Simulation summary

When P at an interstitial site in alpha-alumina in R-3c (direction-averaged, defect charge +3, carrier-phonon scattering not included) is calculated with HSE06 (partly with r2SCAN force constants) + T-matrix and Boltzmann transport (remark: the same calculation in r2SCAN missed its lab check on dopants that give free carriers; the defect's scattering is probably a little low), the lattice thermal conductivity at 300 K (1e17 defects/cm³) is 37.3 W/(m K), the lattice thermal conductivity at 300 K (1e18 defects/cm³) is 37.1 W/(m K), the lattice thermal conductivity at 300 K (1e19 defects/cm³) is 35.3 W/(m K), the lattice thermal conductivity at 300 K (1e20 defects/cm³) is 26.1 W/(m K) and the lattice thermal conductivity at 300 K (1e21 defects/cm³) is 13.2 W/(m K). We ran HSE06 (partly with r2SCAN force constants) + T-matrix and Boltzmann transport on a Li substitutional on Si in 4H-silicon carbide (4H phase, k-type Si position, uncharged, 3 unpaired e⁻, defect conc. 1E20/cm3, directional avg.) (remark: the same calculation in r2SCAN missed its lab check; leaves out scattering by the defect's spin or reorientation; the change in the bonds probably reaches beyond the atoms calculated; from a small supercell, whose images affect the defect strongly) and found that its lattice thermal conductivity at 300 K (with only the defect's mass change) is 391 W/(m K) and its lattice thermal conductivity at 300 K (with only the defect's force-constant change) is 175 W/(m K). When Zn on Si's site in diamond cubic Si in Fd-3m (charge -2, no free-carrier scattering) is calculated with r2SCAN + T-matrix and Boltzmann transport (remark: this method missed its lab check on dopants that give free carriers), the lattice thermal conductivity at 300 K (1e17 defects/cm³) is 164 W/(m K), the lattice thermal conductivity at 300 K (1e18 defects/cm³) is 161 W/(m K), the lattice thermal conductivity at 300 K (1e19 defects/cm³) is 141 W/(m K), the lattice thermal conductivity at 300 K (1e20 defects/cm³) is 89.3 W/(m K) and the lattice thermal conductivity at 300 K (1e21 defects/cm³) is 37.7 W/(m K). When an Au substitutional on Si in zincblende GeSi (ordered structure, -1 charge state, defect concentration 1×10²⁰ cm⁻³, electron-phonon scattering neglected) is calculated with r2SCAN + T-matrix and Boltzmann transport (remark: this method missed its lab check on dopants that give free carriers; rough, as its electronic state depends on the k-points; the real, disordered material conducts heat much less well; sensitive to a small gap between the defect's levels), the lattice thermal conductivity at 300 K (with only the defect's mass change) is 41.0 W/(m K) and the lattice thermal conductivity at 300 K (with only the defect's force-constant change) is 33.0 W/(m K). We ran HSE06 (partly with r2SCAN force constants) + T-matrix and Boltzmann transport on a substitutional Be impurity in diamond (carbon) (defects of charge -2 at 1 × 10²⁰ cm⁻³, no scattering by free electrons or holes) (remark: the same calculation in r2SCAN missed its lab check on dopants that give free carriers; from a small supercell, whose images affect the defect strongly) and found that its lattice thermal conductivity at 300 K (with only the defect's mass change) is 2430 W/(m K) and its lattice thermal conductivity at 300 K (with only the defect's force-constant change) is 1420 W/(m K). When a S substitutional on N in wurtzite aluminum nitride in P6_3mc (defects of charge +1 at 1×10²⁰ cm⁻³, no scattering by free electrons or holes, mean over crystal directions) is calculated with r2SCAN + T-matrix and Boltzmann transport (remark: this method missed its lab check on dopants that give free carriers), the lattice thermal conductivity at 300 K (with only the defect's mass change) is 287 W/(m K).